Calculated properties

Compound; Space group; Method; Remark; Theoretical VBM–CBM gap [eV]; expt.
Na3LiTi2Se6; C2/m, monoclinic; HSE06; -; 1.36; -
LiMnFeO4; Imma; HSE06; -; 2.26; -
C6H8Ag2N4O6S; P-1, triclinic; HSE06; -; 2.63; -
Sc4ZrPt5; P4/mmm, tetragonal; r²SCAN; -; 0.00; -
Mg3NiO4; Pm-3m, cubic; HSE06; -; 5.08; -
Y8NiSe3S4; R-3m, rhombohedral; r²SCAN; -; 0.00; -
K3La2ScS6; C2/m; HSE06; -; 3.26; -
Sr2ZnCoO2Se2; P3m1; HSE06; -; 3.22; -
SrIr3B2; P6/mmm, hexagonal; r²SCAN; -; 0.00; -
Cs4K3NaBr8; R-3m, rhombohedral; HSE06; -; 5.41; -
La2Pd3P4; P-4m2, tetragonal; HSE06; -; 0.00; -
K3DySi2O7; P6_3/mcm, hexagonal; HSE06; 4f levels left out; 5.32; -
CaAs; P-62m; HSE06; -; 0.39; -
NaBiMgS3; P21/m; HSE06; -; 2.42; -
SrSbAs; Cmm2, orthorhombic; HSE06; -; 0.00; -
Ni4Pt7; P-1; HSE06; -; 0.00; -
Ga2Te2BrCl; Cm; HSE06; -; 1.84; -
alpha-Co2Si; -; HSE06; -; 0.00; band gap = 0 eV (metallic, no gap)
Ca5Bi3; P6_3/mcm, hexagonal; HSE06; -; 0.00; -
K2U2VSe6; C2/m, monoclinic; HSE06; -; 1.71; -
RbMnCrF6; P312, trigonal; HSE06; -; 5.04; -
Rb3EuF7; Cm, monoclinic; r²SCAN; -; 0.30; -
beta-Mg3As2; P-3m1, trigonal; HSE06; -; 1.54; Mg3As2 (cubic, Ia-3): band gap = 2.6 eV
ScBe3As3; R-3, rhombohedral; r²SCAN; -; 0.20; -